First-principles data

| Compound | Symmetry | System | Theory | Result |
|---|---|---|---|---|
| FeCu4Ni4 | #139 | - | PET-OMat-S (machine-learned potential) | volume 11 Å³/atom |
| SnPt3Te8 | P-3m1 | +2% biaxial strain in the (0001) plane, other dimensions held | HSE06+D3(BJ) | theoretical band gap 0.0 eV |
| Y2MnNi4As3 | #115 | - | GGA-PBEsol | lowest optical phonon at the zone centre (negative if imaginary) 83.05 cm⁻¹ |
| CrTi5ZrN7 | R3m | - | GGA-PBEsol | energy of formation -1.7 eV/atom |